DFT results

At the HSE12s+SOC level, ZrNiSi in P-62m, no. 189 shows a theoretical band gap of 0.0 eV.